* MnAs2O6 [P-31m], on the lattice of MnSb2O6: HSE06 magnetic moment 0.56 μB/atom
* TaWCo6 [#25], +2% biaxial strain in the (001) plane, other dimensions held: r2SCAN magnetic moment 0.52 μB/atom
* MgMnSe2 [#115], at 1.5 GPa: PBEsol+SOC magnetic moment 1.25 μB/atom
* Bi2RuAlO6 [#148], +0.5% biaxial strain in the (0001) plane: HSEsol magnetic moment 0.10 μB/atom
* alpha-iron, spins parallel: MS-B86bl magnetic moment 2.19 μB/atom [experiment: Fe (bcc, Im-3m): saturation moment per atom = 2.2 μB (0 K)]
* FeIr7 [#225]: HSE06 magnetic moment 0.00 μB/atom
* Zr4Ir2Co [#166]: optPBE-vdW magnetic moment 0.14 μB/atom
* β-oxygen [#166]: DD-r²SCANH magnetic moment 1.00 μB/atom